Computed values

Q: What does detailed balance with unit sticking on optB88-vdW//rev-vdW-DF2 give for the CH3OH–MoSi2(110) adsorption system (tetragonal substrate, molybdenum/silicon surface termination) (remark: the same calculation in rev-vdW-DF2 missed its lab check on binding energies)?
A: The lg(k_des/s⁻¹) at T = 200 °C is 7.3, the lg(k_des/s⁻¹) at T = 300 °C is 8.8 and the lg(k_des/s⁻¹) at T = 400 °C is 9.8.

Q: What does detailed balance with unit sticking on rev-vdW-DF2 give for H2O* on Al/Cu-terminated θ-CuAl2(101) (remark: this method missed its lab check on binding energies)?
A: The lg(k_des/s⁻¹) at T = 200 °C is 10.1, the lg(k_des/s⁻¹) at T = 300 °C is 11.0 and the lg(k_des/s⁻¹) at T = 400 °C is 11.6.

Task: estimate the detailed balance with unit sticking on r²SCAN+rVV10//rev-vdW-DF2 result for AlH2(MeCp) adsorbed on Al-terminated D023-ZrAl3(110) (remark: the same calculation in rev-vdW-DF2 missed its lab check on binding energies).
Answer: lg(k_des/s⁻¹) at T = 200 °C -9.9, lg(k_des/s⁻¹) at T = 300 °C -4.9 and lg(k_des/s⁻¹) at T = 400 °C -1.5

Q: What does detailed balance with unit sticking on optB88-vdW//rev-vdW-DF2 give for AlH2(Me-amd) adsorbed on Al-terminated NiAl(100) (Me-amd: N,N'-dimethylacetamidinate) (remark: the same calculation in rev-vdW-DF2 missed its lab check on binding energies)?
A: The lg(k_des/s⁻¹) at T = 200 °C is -18.4, the lg(k_des/s⁻¹) at T = 300 °C is -11.5 and the lg(k_des/s⁻¹) at T = 400 °C is -6.7.

Q: What does detailed balance with unit sticking on RPBE//rev-vdW-DF2 give for Al(N(CH3)2)3 adsorbed on Al-terminated Ni2Al3(10-11) (remark: the same calculation in rev-vdW-DF2 missed its lab check on binding energies)?
A: The lg(k_des/s⁻¹) at T = 200 °C is 3.2, the lg(k_des/s⁻¹) at T = 300 °C is 6.0 and the lg(k_des/s⁻¹) at T = 400 °C is 7.9.

Task: estimate the detailed balance with unit sticking on r²SCAN+rVV10//rev-vdW-DF2 result for Ni(CH2CHCH2)2* on NiSi(010) (Ni/Si termination, cell with b < a < c) (remark: the same calculation in rev-vdW-DF2 missed its lab check on binding energies; some starts fell apart, so it may be short-lived).
Answer: lg(k_des/s⁻¹) at T = 200 °C -23.1, lg(k_des/s⁻¹) at T = 300 °C -15.8 and lg(k_des/s⁻¹) at T = 400 °C -10.6